Relaxed structures from a DFT study of interstitial He at the Si core of the Frank partial of vacancy type in SiC (P63mc)

They can include metastable forms and reference structures, such as a clean host or a free molecule. Learned potentials proposed many of the starting structures, and made any amorphous part.

The defect in the dipole's cell (C360HeSi360, charge +2), relaxed in r2SCAN:
721
Lattice="15.9459 -19.0004 0.0069 16.0182 19.0004 0.1043 0 0 12.3107" pbc="T T T"
Si 17.703 -13.532 0.03
C 17.718 -11.622 0.041
Si 15.943 -10.956 0.029
C 15.939 -9.068 0.036
C 14.203 -6.493 0.033
Si 5.345 2.98 0.035
C 5.364 4.906 0.047
Si 21.263 -10.872 0.063
C 21.253 -8.992 0.062
Si 19.471 -8.433 0.055
Si 24.8 -8.035 0.071
C 19.476 -6.553 0.066
Si 15.987 -5.933 0.054
Si 21.228 -5.878 0.075
C 16.036 -4.064 0.078
C 21.23 -4.022 0.091
Si 12.575 -3.357 0.062
Si 17.797 -3.442 0.089
Si 22.961 -3.361 0.092
C 17.874 -1.57 0.119
C 12.728 -1.529 0.129
C 23.056 -1.509 0.112
Si 16.143 -0.94 0.12
Si 21.32 -0.941 0.145
C 16.127 0.926 0.145
Si 14.396 1.546 0.149
C 8.964 2.839 0.112
C 14.29 3.406 0.126
C 19.507 3.414 0.118
Si 10.733 3.743 0.124
Si 21.274 3.958 0.107
Si 16.034 4.057 0.12
C 10.681 5.596 0.103
Si 7.112 5.757 0.08
C 16.008 5.931 0.104
Si 12.458 6.377 0.104
Si 17.772 6.571 0.099
C 7.126 7.655 0.074
C 12.467 8.254 0.092
C 17.769 8.466 0.085
Si 10.661 8.687 0.086
Si 15.993 9.082 0.088
C 10.664 10.567 0.074
Si 11.034 -0.899 0.159
C 11.049 0.895 0.194
C 21.363 0.901 0.212
Si 19.583 1.545 0.162
Si 9.249 1.003 0.27
C 8.034 -3.356 1.342
Si 7.991 -5.256 1.435
C 25.346 0.384 1.397
C 16.772 -16.736 1.54
C 13.237 -14.027 1.532
Si 15.029 -13.474 1.55
C 9.73 -11.1 1.525
Si 13.288 -10.817 1.549
C 7.947 -8.396 1.494
Si 11.52 -8.16 1.532
C 11.533 -6.28 1.535
C 6.176 -5.67 1.486
C 2.634 -2.885 1.49
Si 4.46 -2.293 1.473
Si 24.213 -1.126 1.545
C 4.413 -0.326 1.528
Si 0.769 0.34 1.523
C 18.608 -14.178 1.571
Si 20.386 -13.483 1.591
C 15.044 -11.561 1.562
C 20.397 -11.571 1.598
Si 18.602 -10.981 1.585
C 18.598 -9.09 1.591
C 13.272 -8.93 1.555
C 23.927 -8.748 1.61
Si 16.83 -8.453 1.581
Si 22.119 -8.306 1.606
C 16.846 -6.568 1.593
C 22.117 -6.445 1.612
Si 18.61 -5.939 1.606
Si 13.351 -5.845 1.571
Si 23.867 -5.727 1.614
C 18.641 -4.069 1.626
C 13.414 -3.996 1.601
C 23.843 -3.919 1.616
Si 15.196 -3.426 1.618
Si 20.386 -3.412 1.634
Si 9.853 -3.055 1.553
Si 25.484 -2.983 1.612
C 29.116 -2.929 1.611
C 30.915 -0.295 1.626
Si 6.139 0.414 1.587
Si 27.253 0.506 1.582
C 6.293 2.357 1.572
C 27.386 2.524 1.601
Si 2.631 2.91 1.55
Si 29.197 3.038 1.622
Si 8.028 3.314 1.64
Si 23.913 3.756 1.557
C 8.021 5.212 1.626
C 23.945 5.618 1.581
C 13.367 5.838 1.644
C 18.643 5.928 1.636
Si 25.757 6.006 1.618
Si 9.777 6.099 1.638
Si 15.125 6.539 1.64
Si 20.422 6.496 1.623
C 9.798 7.978 1.627
Si 7.984 8.379 1.613
C 15.122 8.425 1.629
C 20.42 8.384 1.614
Si 23.994 8.713 1.606
Si 13.33 8.946 1.628
Si 18.659 9.078 1.62
C 13.319 10.847 1.617
C 18.647 10.982 1.612
Si 11.51 11.308 1.61
Si 22.207 11.41 1.604
Si 16.862 11.638 1.615
C 11.494 13.228 1.601
C 16.847 13.564 1.608
Si 13.219 14.094 1.607
Si 18.644 14.181 1.602
Si 14.976 16.763 1.607
C 15.292 -1.561 1.655
C 20.463 -1.551 1.674
C 10.013 -1.219 1.715
Si 13.576 -0.927 1.667
Si 18.723 -0.941 1.665
C 13.57 0.917 1.69
C 18.72 0.925 1.69
Si 11.837 1.495 1.72
Si 16.975 1.562 1.676
C 11.67 3.308 1.668
C 22.117 3.339 1.656
C 16.899 3.437 1.658
Si 13.41 3.988 1.661
Si 18.651 4.051 1.654
Si 22.209 1.494 1.83
C 8.817 -0.168 1.851
C 7.453 -0.677 2.169
Si 7.219 -2.541 2.827
Si 24.499 1.253 2.828
Si 8.854 -7.869 3.031
C 8.849 -5.973 2.995
Si 5.326 -4.943 3.024
C 5.369 -2.967 2.998
C 14.041 -16.685 3.06
Si 15.858 -16.082 3.076
C 15.908 -14.161 3.09
Si 17.698 -13.536 3.108
Si 12.38 -13.294 3.07
C 17.715 -11.625 3.119
C 12.384 -11.383 3.082
Si 15.939 -10.961 3.106
Si 21.263 -10.874 3.141
Si 10.637 -10.575 3.066
C 15.938 -9.071 3.114
C 21.254 -8.995 3.141
C 10.606 -8.687 3.066
Si 14.182 -8.369 3.099
Si 19.474 -8.43 3.133
C 14.204 -6.494 3.111
C 19.482 -6.547 3.144
Si 15.987 -5.933 3.132
Si 10.679 -5.598 3.069
C 10.737 -3.734 3.096
Si 12.574 -3.357 3.139
Si 22.989 -3.327 3.143
C 26.491 -3.332 3.149
Si 28.161 -2.333 3.147
C 23.151 -1.429 3.117
C 1.69 -0.311 3.061
C 28.09 -0.272 3.135
Si 3.488 0.339 3.074
C 3.555 2.266 3.09
Si 5.344 2.98 3.114
C 24.713 3.074 3.095
Si 26.55 3.322 3.139
C 5.363 4.905 3.125
Si 23.08 6.312 3.129
C 23.078 8.192 3.141
Si 21.325 8.95 3.149
C 21.308 10.847 3.144
Si 19.544 11.59 3.149
C 14.149 13.499 3.148
C 19.539 13.521 3.141
Si 15.93 14.192 3.147
C 15.905 16.123 3.146
Si 17.722 16.758 3.142
Si 24.803 -8.044 3.153
C 24.805 -6.179 3.151
Si 21.236 -5.869 3.15
Si 26.521 -5.263 3.151
C 16.035 -4.064 3.155
C 21.25 -4.005 3.163
Si 17.795 -3.441 3.166
C 17.868 -1.568 3.195
C 12.726 -1.529 3.206
Si 11.033 -0.899 3.236
Si 16.14 -0.938 3.196
Si 21.354 -0.921 3.204
Si 29.965 0.362 3.153
C 16.13 0.928 3.212
Si 14.397 1.547 3.221
Si 19.548 1.548 3.249
C 8.963 2.838 3.189
C 14.29 3.406 3.201
C 19.497 3.418 3.197
Si 10.733 3.742 3.201
Si 21.259 3.98 3.187
Si 16.034 4.057 3.194
C 26.604 5.245 3.155
C 10.682 5.596 3.181
Si 7.112 5.756 3.157
C 21.279 5.842 3.164
C 16.009 5.93 3.179
Si 12.459 6.376 3.181
Si 17.772 6.572 3.173
C 7.126 7.654 3.152
C 12.469 8.252 3.17
C 17.77 8.466 3.161
Si 10.664 8.684 3.164
Si 15.993 9.082 3.164
C 10.667 10.563 3.151
C 15.977 10.987 3.155
Si 14.176 11.557 3.155
C 11.048 0.895 3.271
C 21.283 0.91 3.321
Si 9.247 1.002 3.347
C 8.034 -3.356 4.42
Si 7.991 -5.257 4.512
C 25.256 0.452 4.458
C 16.764 -16.74 4.617
C 18.604 -14.181 4.648
C 13.229 -14.035 4.609
Si 15.022 -13.479 4.627
C 15.04 -11.565 4.639
C 9.73 -11.104 4.6
Si 13.284 -10.823 4.625
C 13.27 -8.934 4.631
C 7.947 -8.396 4.571
Si 11.52 -8.16 4.609
C 11.533 -6.28 4.612
Si 13.351 -5.845 4.648
C 6.176 -5.67 4.564
Si 9.853 -3.055 4.631
C 2.633 -2.886 4.57
Si 4.46 -2.293 4.552
Si 24.217 -1.109 4.627
C 4.412 -0.327 4.608
Si 0.752 0.337 4.598
Si 27.179 0.532 4.625
Si 2.626 2.907 4.627
Si 23.877 3.789 4.644
Si 20.384 -13.484 4.668
C 20.396 -11.572 4.675
Si 18.601 -10.982 4.662
C 18.598 -9.091 4.667
C 23.926 -8.752 4.689
Si 16.83 -8.454 4.657
Si 22.121 -8.305 4.682
C 16.847 -6.568 4.669
C 22.119 -6.441 4.688
Si 18.611 -5.938 4.682
Si 23.867 -5.717 4.686
C 18.645 -4.067 4.7
C 13.413 -3.995 4.678
C 23.842 -3.899 4.682
Si 15.194 -3.425 4.695
Si 20.392 -3.41 4.704
Si 25.49 -2.977 4.688
C 29.106 -2.93 4.691
C 15.288 -1.56 4.73
C 20.479 -1.55 4.729
Si 13.574 -0.926 4.744
Si 18.726 -0.94 4.732
C 30.88 -0.3 4.698
Si 6.137 0.415 4.669
C 6.293 2.357 4.65
C 27.363 2.52 4.677
Si 29.179 3.031 4.699
Si 8.028 3.314 4.718
C 11.67 3.308 4.745
C 16.891 3.439 4.735
C 22.088 3.356 4.737
Si 13.41 3.988 4.738
Si 18.639 4.057 4.73
C 8.021 5.212 4.704
C 23.932 5.638 4.664
C 13.368 5.837 4.722
C 18.639 5.933 4.713
Si 25.752 5.998 4.691
Si 9.778 6.099 4.716
Si 15.127 6.538 4.718
Si 20.415 6.509 4.7
C 9.799 7.978 4.705
Si 7.984 8.376 4.692
C 15.124 8.424 4.706
C 20.418 8.393 4.691
Si 23.993 8.713 4.682
Si 13.332 8.944 4.706
Si 18.657 9.081 4.698
C 13.321 10.844 4.696
C 18.645 10.984 4.69
Si 11.512 11.302 4.691
Si 22.206 11.41 4.682
Si 16.86 11.638 4.693
C 11.496 13.217 4.685
C 16.846 13.564 4.687
Si 13.216 14.092 4.687
Si 18.643 14.18 4.681
Si 14.964 16.76 4.685
C 10.013 -1.218 4.793
C 13.569 0.918 4.764
C 18.685 0.925 4.769
Si 11.836 1.495 4.796
Si 16.955 1.562 4.754
C 8.817 -0.167 4.929
Si 22.157 1.511 4.91
C 7.452 -0.676 5.248
Si 7.219 -2.54 5.904
Si 24.456 1.271 5.935
C 14.029 -16.685 6.135
Si 12.375 -13.296 6.147
Si 10.636 -10.577 6.142
C 10.605 -8.688 6.143
Si 8.853 -7.87 6.109
C 8.849 -5.973 6.073
Si 10.678 -5.598 6.147
Si 5.326 -4.943 6.102
C 5.369 -2.968 6.075
C 1.678 -0.311 6.136
Si 3.482 0.339 6.15
Si 15.851 -16.084 6.153
C 15.904 -14.163 6.167
Si 17.696 -13.537 6.184
C 17.713 -11.626 6.196
C 12.382 -11.385 6.16
Si 15.937 -10.963 6.182
Si 21.262 -10.874 6.218
C 15.937 -9.072 6.19
C 21.253 -8.995 6.217
Si 14.181 -8.37 6.175
Si 19.473 -8.431 6.21
Si 24.802 -8.044 6.227
C 14.203 -6.495 6.187
C 19.481 -6.548 6.22
C 24.803 -6.179 6.222
Si 15.986 -5.933 6.208
Si 21.235 -5.871 6.226
Si 26.518 -5.263 6.23
C 16.034 -4.064 6.231
C 21.245 -4.009 6.237
C 10.737 -3.734 6.174
Si 12.575 -3.356 6.217
Si 17.794 -3.442 6.24
Si 22.981 -3.328 6.213
C 26.484 -3.335 6.229
Si 28.143 -2.325 6.226
C 23.127 -1.429 6.178
C 28.032 -0.261 6.203
Si 29.933 0.365 6.227
C 3.553 2.265 6.167
Si 5.343 2.98 6.191
C 24.689 3.09 6.172
Si 26.533 3.326 6.213
C 5.363 4.905 6.202
C 26.596 5.246 6.232
Si 7.111 5.756 6.235
C 21.27 5.859 6.24
Si 23.071 6.327 6.21
C 7.126 7.654 6.23
C 23.076 8.201 6.219
C 12.469 8.252 6.247
C 17.77 8.468 6.24
Si 10.664 8.684 6.243
Si 21.322 8.953 6.229
Si 15.993 9.082 6.243
C 10.667 10.564 6.233
C 21.307 10.849 6.223
C 15.975 10.988 6.234
Si 14.174 11.558 6.234
Si 19.543 11.591 6.227
C 14.145 13.502 6.229
C 19.539 13.521 6.219
Si 15.927 14.193 6.226
C 15.898 16.126 6.224
Si 17.717 16.757 6.219
C 17.864 -1.569 6.262
C 12.727 -1.528 6.284
Si 11.034 -0.899 6.314
Si 16.136 -0.938 6.269
Si 21.334 -0.922 6.271
C 11.05 0.895 6.349
C 16.115 0.928 6.29
Si 14.388 1.548 6.3
Si 19.509 1.553 6.318
C 8.964 2.838 6.267
C 14.287 3.407 6.28
C 19.48 3.424 6.273
Si 10.734 3.742 6.279
Si 21.234 4.002 6.262
Si 16.03 4.059 6.273
C 10.683 5.596 6.259
C 16.008 5.932 6.259
Si 12.46 6.375 6.259
Si 17.772 6.574 6.253
C 21.233 0.909 6.383
Si 9.249 1.002 6.425
C 8.034 -3.356 7.498
C 6.177 -5.67 7.642
Si 7.991 -5.256 7.59
C 2.633 -2.886 7.645
Si 4.46 -2.293 7.628
C 25.198 0.46 7.572
C 16.765 -16.738 7.691
C 18.605 -14.18 7.724
C 13.227 -14.031 7.688
Si 15.023 -13.477 7.705
Si 20.385 -13.483 7.745
C 15.041 -11.564 7.718
C 9.73 -11.101 7.678
Si 18.601 -10.982 7.738
Si 13.284 -10.822 7.702
C 18.598 -9.091 7.743
C 13.27 -8.933 7.708
Si 16.83 -8.453 7.733
C 7.946 -8.396 7.65
Si 11.52 -8.161 7.687
C 16.845 -6.569 7.746
C 11.533 -6.28 7.69
Si 13.351 -5.844 7.725
C 23.836 -3.915 7.748
Si 9.854 -3.054 7.709
Si 24.172 -1.122 7.693
C 4.411 -0.327 7.682
Si 0.745 0.34 7.673
Si 6.137 0.415 7.743
Si 27.151 0.56 7.723
C 6.293 2.358 7.727
C 27.356 2.529 7.75
Si 2.627 2.908 7.703
Si 23.864 3.81 7.717
C 23.927 5.651 7.742
C 20.396 -11.571 7.753
C 23.926 -8.748 7.768
Si 22.119 -8.306 7.759
C 22.115 -6.444 7.764
Si 18.608 -5.941 7.759
Si 23.865 -5.725 7.757
C 18.637 -4.072 7.775
C 13.414 -3.995 7.755
Si 15.196 -3.425 7.773
Si 20.382 -3.418 7.776
Si 25.471 -2.974 7.758
C 29.095 -2.915 7.773
C 15.293 -1.559 7.81
C 20.449 -1.561 7.786
Si 13.577 -0.926 7.823
Si 18.708 -0.94 7.802
C 30.863 -0.293 7.774
C 13.57 0.919 7.847
C 18.661 0.926 7.843
Si 16.94 1.563 7.832
Si 29.178 3.036 7.776
Si 8.028 3.314 7.795
C 11.67 3.308 7.824
C 16.887 3.44 7.815
C 22.068 3.384 7.799
Si 13.41 3.988 7.818
Si 18.637 4.058 7.813
C 8.021 5.211 7.781
C 13.368 5.838 7.801
C 18.639 5.934 7.795
Si 25.75 6.003 7.77
Si 9.777 6.099 7.794
Si 15.126 6.539 7.797
Si 20.416 6.506 7.786
C 9.798 7.978 7.783
Si 7.984 8.379 7.77
C 15.122 8.426 7.785
C 20.419 8.391 7.774
Si 23.992 8.712 7.763
Si 13.329 8.947 7.784
Si 18.658 9.08 7.778
C 13.317 10.848 7.774
C 18.646 10.984 7.769
Si 11.508 11.311 7.773
Si 22.206 11.41 7.76
Si 16.861 11.638 7.771
C 11.487 13.233 7.772
C 16.846 13.565 7.764
Si 13.211 14.1 7.768
Si 18.643 14.181 7.757
Si 14.957 16.766 7.764
C 10.013 -1.218 7.872
Si 11.837 1.495 7.876
Si 22.077 1.538 7.932
C 8.817 -0.166 8.007
C 7.451 -0.676 8.326
Si 24.24 1.334 8.925
Si 7.219 -2.541 8.983
C 14.047 -16.667 9.209
Si 15.863 -16.075 9.228
C 15.912 -14.155 9.243
Si 12.38 -13.288 9.227
C 12.384 -11.379 9.238
Si 10.636 -10.576 9.22
C 10.605 -8.687 9.221
Si 8.854 -7.869 9.187
C 8.849 -5.972 9.151
Si 10.679 -5.598 9.225
Si 5.327 -4.943 9.18
C 5.369 -2.967 9.152
C 23.053 -1.51 9.213
C 1.682 -0.309 9.208
Si 3.484 0.34 9.224
C 3.554 2.266 9.243
C 24.698 3.095 9.227
Si 17.701 -13.533 9.261
C 17.717 -11.623 9.273
Si 15.942 -10.957 9.258
Si 21.263 -10.872 9.296
C 15.939 -9.069 9.266
C 21.253 -8.992 9.296
Si 14.182 -8.368 9.252
Si 19.471 -8.433 9.288
Si 24.799 -8.034 9.309
C 19.475 -6.553 9.298
C 14.203 -6.493 9.264
C 24.796 -6.163 9.306
Si 15.987 -5.933 9.285
Si 21.227 -5.878 9.304
Si 26.505 -5.235 9.317
C 16.036 -4.064 9.31
C 21.228 -4.023 9.312
C 10.737 -3.733 9.252
Si 12.576 -3.356 9.295
Si 17.796 -3.442 9.32
Si 22.959 -3.36 9.273
C 26.453 -3.284 9.324
Si 28.14 -2.305 9.315
C 17.872 -1.568 9.347
Si 21.294 -0.939 9.32
C 28.032 -0.206 9.316
Si 29.938 0.387 9.316
C 8.964 2.838 9.345
Si 5.344 2.981 9.268
Si 26.542 3.334 9.282
C 5.363 4.906 9.28
C 26.599 5.252 9.311
C 10.682 5.596 9.337
Si 7.111 5.757 9.313
C 21.275 5.845 9.33
C 16.008 5.931 9.338
Si 23.076 6.314 9.3
Si 12.459 6.377 9.337
Si 17.772 6.573 9.333
C 7.126 7.655 9.307
C 23.078 8.193 9.303
C 12.467 8.254 9.325
C 17.769 8.467 9.32
Si 10.661 8.687 9.32
Si 21.324 8.951 9.31
Si 15.993 9.082 9.321
C 10.662 10.567 9.31
C 21.308 10.847 9.302
C 15.976 10.988 9.311
Si 14.175 11.56 9.31
Si 19.544 11.59 9.305
C 14.148 13.503 9.303
C 19.54 13.521 9.296
Si 15.929 14.194 9.301
C 15.901 16.127 9.297
Si 17.719 16.759 9.294
C 12.728 -1.529 9.363
Si 11.034 -0.899 9.393
Si 16.141 -0.938 9.352
He 25.805 -0.795 9.441
C 11.05 0.895 9.428
C 16.124 0.928 9.379
C 21.196 0.896 9.423
Si 14.393 1.547 9.383
Si 19.495 1.547 9.388
C 14.288 3.406 9.36
C 19.486 3.42 9.355
Si 10.733 3.743 9.357
Si 21.249 3.983 9.351
Si 16.031 4.058 9.355
Si 9.248 1.002 9.504
C 8.034 -3.356 10.576
C 7.947 -8.396 10.728
C 6.177 -5.67 10.719
Si 7.991 -5.256 10.668
C 2.634 -2.885 10.722
Si 4.46 -2.293 10.705
Si 0.76 0.342 10.746
C 23.885 0.722 10.685
C 16.77 -16.734 10.769
C 18.607 -14.177 10.802
C 13.255 -13.998 10.766
Si 15.04 -13.459 10.782
Si 20.386 -13.482 10.823
C 15.051 -11.551 10.795
C 20.397 -11.571 10.83
C 9.729 -11.103 10.755
Si 18.602 -10.981 10.817
Si 13.289 -10.816 10.779
C 18.597 -9.091 10.822
C 13.272 -8.93 10.785
C 23.926 -8.747 10.845
Si 16.829 -8.453 10.812
Si 22.121 -8.299 10.838
Si 11.521 -8.16 10.764
C 16.845 -6.568 10.824
C 22.119 -6.433 10.844
C 11.533 -6.28 10.768
Si 18.608 -5.941 10.838
Si 13.351 -5.845 10.803
Si 23.867 -5.695 10.843
C 13.415 -3.995 10.833
C 23.83 -3.866 10.842
Si 9.854 -3.055 10.786
C 29.109 -2.92 10.842
Si 23.884 -1.1 10.819
C 4.411 -0.326 10.758
C 30.893 -0.29 10.845
Si 6.139 0.413 10.81
C 6.293 2.358 10.804
C 27.431 2.627 10.828
Si 2.63 2.911 10.781
Si 29.227 3.081 10.848
Si 23.906 3.753 10.81
C 23.938 5.615 10.831
Si 25.753 6.001 10.848
Si 7.983 8.38 10.847
Si 23.994 8.713 10.841
C 18.646 10.983 10.846
Si 11.509 11.311 10.845
Si 22.207 11.41 10.838
Si 16.861 11.638 10.848
C 11.493 13.231 10.838
C 16.847 13.565 10.84
Si 13.216 14.099 10.84
Si 18.644 14.181 10.835
Si 14.969 16.767 10.836
C 18.641 -4.07 10.856
Si 15.197 -3.426 10.851
Si 20.389 -3.418 10.862
Si 25.447 -2.876 10.865
C 15.294 -1.56 10.889
C 20.473 -1.555 10.889
C 10.012 -1.218 10.949
Si 13.577 -0.927 10.902
Si 18.724 -0.943 10.893
C 13.571 0.918 10.926
C 18.696 0.923 10.941
Si 22.144 1.439 10.925
Si 16.961 1.561 10.922
Si 8.027 3.314 10.873
C 11.67 3.308 10.902
C 22.12 3.302 10.876
C 16.894 3.437 10.896
Si 13.41 3.988 10.896
Si 18.644 4.053 10.893
C 8.021 5.212 10.859
C 13.367 5.838 10.878
C 18.641 5.93 10.874
Si 9.776 6.1 10.871
Si 15.125 6.539 10.875
Si 20.419 6.501 10.866
C 9.797 7.979 10.86
C 15.122 8.426 10.862
C 20.419 8.388 10.852
Si 13.329 8.947 10.862
Si 18.658 9.079 10.856
C 13.318 10.848 10.85
Si 27.289 0.667 10.963
Si 11.837 1.495 10.954
C 8.815 -0.167 11.086
C 7.45 -0.676 11.406
Si 25.084 1.188 12.005
Si 7.218 -2.539 12.06
C 8.85 -5.972 12.228
C 5.369 -2.967 12.23
C 14.056 -16.67 12.29
Si 15.868 -16.074 12.309
C 15.915 -14.153 12.322
Si 12.397 -13.274 12.304
C 12.391 -11.37 12.316
Si 10.638 -10.575 12.298
C 10.606 -8.687 12.298
Si 14.182 -8.368 12.331
Si 8.855 -7.869 12.264
Si 10.679 -5.598 12.302
Si 5.326 -4.942 12.257
C 10.737 -3.734 12.33
C 1.688 -0.308 12.288
Si 3.488 0.34 12.302
C 3.555 2.267 12.322
C 24.77 3.025 12.318
C 24.8 -6.165 12.378
Si 26.516 -5.242 12.378
C 26.481 -3.296 12.374
Si 28.175 -2.314 12.383
C 28.181 -0.251 12.405
Si 30.002 0.37 12.397
Si 26.592 3.388 12.379
C 26.618 5.281 12.395
C 21.285 5.828 12.397
Si 23.082 6.31 12.37
C 23.079 8.191 12.377
Si 21.326 8.95 12.386
C 21.309 10.847 12.379
C 15.977 10.987 12.388
Si 14.176 11.559 12.387
Si 19.545 11.59 12.382
C 14.15 13.502 12.379
C 19.54 13.521 12.373
Si 15.931 14.194 12.379
C 15.905 16.127 12.374
Si 17.722 16.76 12.372
